{"compound": "(101)-oriented ordered Al2CSe0.5S0.5 surface", "space_group": "I-4, tetragonal", "method": "DFT (r2SCAN)", "surface energy [J/m^2]": 1.52}
{"compound": "rock salt barium selenide", "method": "DFT (r2SCAN)", "magnetic moment [μB/atom]": 0.00}
{"compound": "B1 scandium arsenide", "method": "DFT (r2SCAN)", "specific surface energy of the easiest face in its most favourable termination [J/m^2]": 0.75, "work function of the most stable termination of the lowest-energy surface [eV]": 4.32}
{"compound": "U7K2O22", "space_group": "Pbam, orthorhombic", "method": "hybrid DFT (HSE06)", "computed direct gap E_g^dir [eV]": 3.46}
{"compound": "monoclinic HfO2", "space_group": "P21/c", "system": "interstitial H", "method": "the study of a defect (r2SCAN, against HSE06's band edges)", "E_f(defect) at E_F = (E_V + E_C)/2 for the most favorable chemical potentials [eV]": 1.10}
{"compound": "AuCd4Ag7Si4S16", "space_group": "I-4, tetragonal", "method": "DFT (r2SCAN)", "magnetic moment [μB/atom]": 0.00}
{"compound": "(10-14)-oriented Pd3Ca2Ge surface", "space_group": "R-3m, rhombohedral", "method": "r2SCAN+rVV10", "surface energy [J/m^2]": 1.27}
{"compound": "V7RuBa24O40", "space_group": "I-4m2, tetragonal", "method": "r2SCAN+U", "volume per atom [Å³ per atom]": 17.5}
{"compound": "PbCuY", "space_group": "P63mc, hexagonal", "method": "DFT (r2SCAN)", "bulk modulus [GPa]": 77}
{"compound": "Hg4CdSe4S", "space_group": "Imm2", "system": "(110) surface", "method": "DFT (r2SCAN)", "surface energy [J/m^2]": 0.27}
{"compound": "Zn2Ba2B6O13", "space_group": "P-1, triclinic", "method": "r2SCAN+rVV10", "shear modulus G [GPa]": 29, "E [GPa]": 77}
{"compound": "Hf5MgN6", "space_group": "C2/m, monoclinic", "system": "dilute-limit In incorporation", "method": "DFT (r2SCAN)", "In solution energy E_sol [eV]": 2.84, "indium solution energy E_sol at saturation [eV]": 2.84, "misfit volume of In [Å³]": 2.6}
{"compound": "AlRu4Ge3", "space_group": "P4/mmm, tetragonal", "method": "DFT (r2SCAN)", "shear modulus G [GPa]": 62, "E [GPa]": 170}
{"compound": "BeCdSi2P4", "space_group": "I-4", "method": "a search for surface states (r2SCAN+rVV10)", "remark": "may differ on a face or cut of like energy", "computed in-gap extent of unoccupied surface states below the bulk CBM [eV]": 0.00, "computed extent of occupied surface states into the band gap [eV]": 0.31, "computed energy range of the band gap covered by surface states [eV]": 0.31}
{"compound": "Al4NiY2Si2", "space_group": "I4/mmm, tetragonal", "method": "DFT (r2SCAN)", "volume per atom [Å³ per atom]": 17.9}
{"compound": "ZnZr4C2", "space_group": "Cmcm, orthorhombic", "method": "DFT (r2SCAN)", "formation enthalpy [eV/atom]": -0.69}